DFT results

rev-vdW-DF2 gives the SiN(C(CH3)(NCH3))(CH3) adsorbate on the Ni(111) slab a shortest bond from adsorbate N to surface Ni of 1.99 Å, a shortest bond from adsorbate Si to surface Ni of 2.13 Å, a longest C-N bond length within the adsorbate of 1.47 Å, a C-C bond length within the adsorbate of 1.50 Å and a N-Si bond length within the adsorbate of 1.76 Å.